With r²SCAN ΔSCF on r²SCAN+rVV10 geometries, we obtain for a surface Ti atom (bonded to 5 O, and to F of the adsorbate; 0.6 Å below the adsorbate-free surface's top heavy atom) beside reacted ClF3 (split into ClF2 (on O) and F (on Ti)) on bare anatase TiO2(101) (coverage 0.86 per nm²) (remark: its lab check passed, but had no case like this; other products may be lower; less sure, as electrons probably drifted into a level that the hole pulls down; less sure for a transition metal in a compound) a XPS chemical shift of Ti 2p3/2 from the substrate component of 0.33 eV and a final-state relaxation term in BE(Ti 2p3/2) − BE(substrate Ti 2p3/2) of 0.16 eV.

With r²SCAN ΔSCF on r²SCAN+rVV10 geometries, we obtain for a surface Ti atom (bonded to 5 N, and to N of the adsorbate; level with the adsorbate-free surface's top heavy atom; one of 3 alike) beside the adsorbed product of the step Ta(NtBu)(NEt2)3 → Ta(NtBu)(NEt2)2* + NEt2* on bare (100) face of TiN (coverage 0.86 per nm²) (remark: its lab check passed, but had no case like this; the product may have lower forms) a XPS chemical shift of Ti 2p3/2 from the substrate component of 0.17 eV, an initial-state term of ΔE_B(Ti 2p3/2) relative to the substrate line of 0.26 eV and a final-state relaxation term in BE(Ti 2p3/2) − BE(substrate Ti 2p3/2) of -0.09 eV.